Calculated properties

Compound	Space group	Theory	Result
NaCaNpBr₆	P3̄1c	r²SCAN+U	6d orbital population per Np atom (occupied states) 1.7; 5f orbital population per Np atom (occupied states) 4.2; occupied Np 5f band centre relative to the VBM -0.33 eV; 4p orbital population per Br atom (occupied states) 5.5; occupied Br 4p band centre relative to the VBM -2.39 eV
Sr₂CuGeSi₂	Fmmm	r²SCAN	3d orbital population per Cu atom (occupied states) 9.8; occupied Cu 3d band center relative to the Fermi level -3.33 eV; 4s orbital population per Ge atom (occupied states) 1.5; occupied Ge 4s band center relative to the Fermi level -8.79 eV; 4p orbital population per Ge atom (occupied states) 3.5; occupied Ge 4p band center relative to the Fermi level -2.64 eV
Sc₈GeAs₃Te₄	R3̄m	r²SCAN	3d orbital population per Sc atom (occupied states) 1.8; occupied Sc 3d band center relative to the Fermi level -2.85 eV; 4s orbital population per Ge atom (occupied states) 1.4; occupied Ge 4s band center relative to the Fermi level -8.79 eV; 4p orbital population per Ge atom (occupied states) 3.5; occupied Ge 4p band center relative to the Fermi level -2.26 eV
C₄H₆N₇NaO₂	P2₁/c	r²SCAN+rVV10	1s orbital population per H atom (occupied states) 0.5; occupied H 1s band centre relative to the VBM -6.09 eV